Simulation summary

Sr3Zn8Ga3 (P-1), neutral Zn vacancy (6-fold site), 28-atom cell / r2SCAN / average outward breathing displacement of the defect's nearest neighbours 0.106 Å / largest host-atom relaxation distance 0.225 Å